Computed values

luzonite-type Ga₀.₇₅Al₀.₂₅As, Ag at the Al position (AgAl), alloy with ordered site occupancies by DD-RSH-CAM -> zero phonon line (electron capture at charge -1) 1.08 eV
hexagonal BN, C–vacancy defect pair (CB–VB), at the measured lattice, charge -1, spin 1/2, about Cs symmetry, nucleus: C with 3 N at 1.27 to 1.42 Å, part of the defect, 3.0 Å from the atom with the most spin by HSE06 -> principal ¹³C hyperfine value (smallest in size) 0.41 MHz, principal ¹³C hyperfine value (middle in size) -0.99 MHz, principal ¹³C hyperfine value (largest in size) -1.41 MHz, core-polarization part of the isotropic ¹³C hyperfine coupling 0.04 MHz